Computed values

formula	system	theory	remark	log10 of net reaction events per site per second at 150 °C, disregarding competing reactions	log10 of net reaction events per site per second at 250 °C, disregarding competing reactions	log10 of net reaction events per site per second at 350 °C, disregarding competing reactions
amorphous SiO₂ film surface with an areal OH density of 4.1/nm²	reaction O-H* + Ru(dmbd)(CO)3 → O-Ru(CO)3(dmbd·H)* (Ru(dmbd)(CO)3 = tricarbonyl(2,3-dimethylbutadiene)ruthenium) at a full inhibitor layer of (dimethylamino)trimethylsilane (bound by SiMe3(NMe2) + H* → SiC3H9* + C2H7N; 2.8 per nm²), less one molecule per cell,, 1.45 nm² surface unit cell, gas-phase pressure of 10 Pa	transition-state theory on HSE06-D3(BJ)//r2SCAN+rVV10	not checked against measurements; one patch of a glass that a learned potential made; the product can fall back, so it assumes a further step that takes 1 s; the slab has a lower form; with estimated vibrations	-22.8	-21.4	-20.6
amorphous Si₃N₄ surface with 4.3 NH₂ nm⁻² and 4.3 NH nm⁻²	reaction N-H* + Ru(EtCp)2 → N-Ru(EtCp)* + EtCpH (Ru(EtCp)2 = bis(ethylcyclopentadienyl)ruthenium) at a full inhibitor layer of benzoic acid (bound by PhCOOH + NH2* → C7H5O2* + NH3; 4.3 per nm²), 1.16 nm² surface unit cell, gas-phase pressure of 10 Pa	transition-state theory on HSE06-D3(BJ)//r2SCAN+rVV10	not checked against measurements; from a constrained structure, not a true saddle; its edge-sharing tetrahedra may be unusually reactive; one patch of a glass that a learned potential made; the final products' energy is unknown; the slab has a lower form; with estimated vibrations	-115.1	-93.4	-78.6